Calculations on Pd3Al [I4/mmm] with MVS yield a D(E) averaged from about 0.2 eV below to about 0.2 eV above EF of 0.391 states/eV per atom and a mean Fermi velocity ⟨vF⟩ of 6.383 10⁵ m/s. With rev-vdW-DF2, we obtain for HfTi4N5 [Immm] (uniaxial ε_[010] = +1%, ε⊥ = 0) a D(E) averaged from about 0.2 eV below to about 0.2 eV above EF of 0.420 states/eV per atom. With r²SCAN+SOC, we obtain for BaIrO2 [Cmcm] (ε_biax = -1% in the (010) plane) a D(E) averaged from about 0.2 eV below to about 0.2 eV above EF of 0.392 states/eV per atom, an E_strain of 1.879 meV/atom and a mean in-plane stress (negative in compression) of -1.834 GPa. Calculations on Ti3MoRu2 [P4/mmm] with r²SCAN+rVV10 yield a D(E) averaged from about 0.2 eV below to about 0.2 eV above EF of 0.626 states/eV per atom. As measured, unstrained MnAl (τ, P4/mmm) has an ordered moment of 1.94 μB (for Mn). Calculations on MnAl [P4/mmm] (-0.75% uniaxial strain along [001]) with r²SCAN yield a D(E) averaged from about 0.2 eV below to about 0.2 eV above EF of 0.519 states/eV per atom, a mean Fermi velocity ⟨vF⟩ of 5.121 10⁵ m/s, a degree of spin polarisation around EF of -46.57 %, a largest atomic spin magnetic moment of 2.783 Bohr magnetons, an E_strain of 0.119 meV/atom and a stress along the uniaxial loading direction (positive for tension) of -0.589 GPa. Calculations on IrGe [Pnma] (P = 12 GPa) with r²SCAN yield a D(E) averaged from about 0.2 eV below to about 0.2 eV above EF of 0.466 states/eV per atom. Calculations on Co2Ni2Cu3 [Imm2] with HSE06 yield a D(E) averaged from about 0.2 eV below to about 0.2 eV above EF of 0.344 states/eV per atom, a degree of spin polarisation around EF of -34.65 % and a largest atomic spin magnetic moment of 2.207 Bohr magnetons. Calculations on Zn7Ni [Fm-3m] with PBEsol yield a D(E) averaged from about 0.2 eV below to about 0.2 eV above EF of 0.255 states/eV per atom. With r²SCAN, we obtain for GdYP2 [R-3m] (ε_biax = -1.2% in the (0001) plane) a D(E) averaged from about 0.2 eV below to about 0.2 eV above EF of 0.083 states/eV per atom, a degree of spin polarisation around EF of 25.31 % and a largest atomic spin magnetic moment of 6.790 Bohr magnetons. Calculations on AuIn2 [Fm-3m] (-1.5% uniaxial strain along [111]) with PBEsol yield a D(E) averaged from about 0.2 eV below to about 0.2 eV above EF of 0.344 states/eV per atom, a mean Fermi velocity ⟨vF⟩ of 11.43 10⁵ m/s, an E_strain of 0.740 meV/atom and a stress along the uniaxial loading direction (positive for tension) of -0.929 GPa. With r²SCAN+D3(BJ)-ATM, we obtain for Zr6WPd [I4/mmm] a D(E) averaged from about 0.2 eV below to about 0.2 eV above EF of 1.106 states/eV per atom. Calculations on Co2Sb3 [R-3c] with OFR2 yield a D(E) averaged from about 0.2 eV below to about 0.2 eV above EF of 0.808 states/eV per atom. Calculations on Al3Ag2Cu2 [I4mm] with r²SCAN yield a D(E) averaged from about 0.2 eV below to about 0.2 eV above EF of 0.281 states/eV per atom. Calculations on V3Re4Si [Pmmm] with PBEsol yield a D(E) averaged from about 0.2 eV below to about 0.2 eV above EF of 0.527 states/eV per atom. Calculations on MgIr2Al2 [Pmmn] with HSE06 yield a D(E) averaged from about 0.2 eV below to about 0.2 eV above EF of 0.237 states/eV per atom. Calculations on ScInGa2N4 [P4/mmm] with r²SCAN yield a D(E) averaged from about 0.2 eV below to about 0.2 eV above EF of 0.064 states/eV per atom. With vdW-DF3-opt1, we obtain for Ga2B2NAs3 [Amm2] a D(E) averaged from about 0.2 eV below to about 0.2 eV above EF of 0.124 states/eV per atom. With LDA, we obtain for SrZrSb [I4/mmm] (ε_biax = +2.4% in the (001) plane) a D(E) averaged from about 0.2 eV below to about 0.2 eV above EF of 0.965 states/eV per atom and a mean in-plane stress (negative in compression) of 2.485 GPa. With LDA (VWN), we obtain for LuNi2 Laves phase [Fd-3m] a D(E) averaged from about 0.2 eV below to about 0.2 eV above EF of 0.629 states/eV per atom. Calculations on WNbS4 [P-6m2] with LDA yield a D(E) averaged from about 0.2 eV below to about 0.2 eV above EF of 0.433 states/eV per atom. Calculations on TiCo2Al [P4/mmm] with r²SCAN yield a D(E) averaged from about 0.2 eV below to about 0.2 eV above EF of 0.717 states/eV per atom, a mean Fermi velocity ⟨vF⟩ of 2.784 10⁵ m/s and a ν (Hill average) of 0.336. Calculations on Ti4CuAl5 [P4/mmm] with r²SCAN+rVV10 yield a D(E) averaged from about 0.2 eV below to about 0.2 eV above EF of 0.653 states/eV per atom. Calculations on TbCuAs2 [P4/nmm] (ε_biax = +1.5% in the (001) plane) with r²SCAN yield a D(E) averaged from about 0.2 eV below to about 0.2 eV above EF of 1.231 states/eV per atom, a degree of spin polarisation around EF of -76.64 %, a largest atomic spin magnetic moment of 5.987 Bohr magnetons, an E_strain of 4.432 meV/atom and a mean in-plane stress (negative in compression) of 2.496 GPa. Calculations on Ta2CrRu [P4/mmm] with HSE06 yield a D(E) averaged from about 0.2 eV below to about 0.2 eV above EF of 0.198 states/eV per atom, a mean Fermi velocity ⟨vF⟩ of 5.598 10⁵ m/s, a Hill-averaged shear modulus GH of 131.1 GPa, a VRH Young's modulus of 337.8 GPa, a second-order elastic constant C11 of 519.5 GPa and a second-order elastic constant C12 of 137.7 GPa. With r²SCAN, we obtain for RuCo4Al5 [Cmmm] (-2.4% biaxial strain parallel to (001), zero out-of-plane strain) a D(E) averaged from about 0.2 eV below to about 0.2 eV above EF of 0.256 states/eV per atom, an E_strain of 22.40 meV/atom and a mean in-plane stress (negative in compression) of -13.15 GPa. Calculations on TiRu5Al4 [P4/mmm] (P = 5 GPa) with r²SCAN yield a D(E) averaged from about 0.2 eV below to about 0.2 eV above EF of 0.696 states/eV per atom. Calculations on W2P3 [C2/m] with EV93 yield a D(E) averaged from about 0.2 eV below to about 0.2 eV above EF of 0.326 states/eV per atom. With PBEsol+SOC, we obtain for Sc2OsNi [P4/mmm] (remark: doubtful) a D(E) averaged from about 0.2 eV below to about 0.2 eV above EF of 0.384 states/eV per atom. With PBEsol, we obtain for Ti4GaC2S [P-6m2] a D(E) averaged from about 0.2 eV below to about 0.2 eV above EF of 0.287 states/eV per atom, a Hill-averaged shear modulus GH of 130.8 GPa, a VRH Young's modulus of 311.1 GPa, a second-order elastic constant C11 of 342.6 GPa, a second-order elastic constant C12 of 76.95 GPa and a second-order elastic constant C13 of 87.20 GPa. Calculations on InAlTe2 [R3m] with TPSS yield a D(E) averaged from about 0.2 eV below to about 0.2 eV above EF of 0.213 states/eV per atom, a mean Fermi velocity ⟨vF⟩ of 5.696 10⁵ m/s and an energy per atom referenced to the I4/mcm structure of 86.90 meV/atom. With optB88-vdW, we obtain for HfGeW2Si2 [Amm2] a D(E) averaged from about 0.2 eV below to about 0.2 eV above EF of 0.461 states/eV per atom. With PBEsol, we obtain for TaCo [Pm-3m] (ε_biax = -1% in the (001) plane) (remark: not the ground state) a D(E) averaged from about 0.2 eV below to about 0.2 eV above EF of 1.453 states/eV per atom, a mean Fermi velocity ⟨vF⟩ of 2.658 10⁵ m/s, a degree of spin polarisation around EF of -11.00 %, a largest atomic spin magnetic moment of 1.089 Bohr magnetons, a MAE per unit volume (positive for easy-axis anisotropy) of 3.002 MJ/m³ and a M_orb for the most magnetic atomic species of 0.088 Bohr magnetons.